LC-ωPBE-D3(BJ)/SMD//B3LYP-D4 run on aqueous cleavage of the Si-Si bond of SiH(OSiH3)(SiH3)-SiH3 (a cluster model of silicon's native oxide) by F⁻, extra explicit waters: 3, etchant: 1 M, mechanism: associative, path: alternative to the lowest found (remark: this method missed its lab check; rough, as a constrained structure stands in for a saddle) finished: activation free energy at 25 °C (largest rise from the reactants or any earlier minimum) = 90.2 kJ/mol
ωB97M-V/C-PCM//B3LYP-D4 run on H2SO4-induced rupture of the Zn–O bond of Zn(OH)(H2O)2–OZn(OH)(H2O)2 in aqueous medium (cluster representing an oxide of In, Ga, Zn or Sn, like IGZO or ITO), explicit solvation by 3 further H2O, 1 mol/L etchant with its constituents already together, a pathway other than the lowest identified, initiated by coordination of the new group to the metal (remark: this method missed its lab check; the metal has fewer neighbors than in many solids, so may react far more easily than its film; the metal may hold too few waters; ωB97M-V's barriers on metals are below measured ones; forms with a further bridge, which can be much lower, were left out) finished: activation free energy at 25 °C (largest rise from the reactants or any earlier minimum) = 76.6 kJ/mol
r²SCAN-D4/SMD//B3LYP-D4 run on aqueous oxidation of the Si-P bond of SiH2(OH)-PH2 (a cluster model of phosphorus-doped silicon) by H2O2, 3 extra explicit H2O, [etchant] = 1 M, multistep oxidation pathway (remark: this method missed its lab check; leaves out a competing branch in which the oxidant splits) finished: activation free energy at 25 °C (largest rise from the reactants or any earlier minimum) = 69.3 kJ/mol, log₁₀(k_TST/s⁻¹) per bond (25 °C, [etchant] = 1 M) = 0.7
ωB97M-V/SMD//B3LYP-D4 run on water attack on the SiN_x model cluster Si(NH2)2F-N(SiH3)2 in the aqueous phase with rupture of the Si–N bond, 3 additional explicit water molecules, pure water, associative pathway, not the lowest one found (remark: this method missed its lab check; ωB97M-V's Si-N barriers are far below those from measured etch rates) finished: activation free energy at 25 °C (largest rise from the reactants or any earlier minimum) = 75.8 kJ/mol